hexagonal ZrMoP in P-62m, (11-21) slab | RPBE | RPBE-calculated hydrogen adsorption energy ΔE_H*: -1.06 eV | RPBE-calculated chlorine adsorption energy ΔE_Cl*: -2.37 eV | DFT-RPBE ΔΔE_ads(H − Cl): 1.31 eV
rhombohedral Nd₂Ga₂Se in R-3m, (01-15) slab | RPBE | RPBE-calculated hydrogen adsorption energy ΔE_H*: -0.16 eV